First-principles data

With r²SCAN+rVV10, we obtain for K$_2$GeSeTe in No. 11 a directionally averaged hole effective mass (harmonic mean) of 0.438 m₀.
With PET-OMat-S+D3(BJ) (machine-learned potential), we obtain for ZrSn2S5Se in P3m1 (+1.6% biaxial strain in the (0001) plane, other dimensions held) a lowest optical-branch frequency at the BZ center (negative for an imaginary mode) of 17.14 cm⁻¹.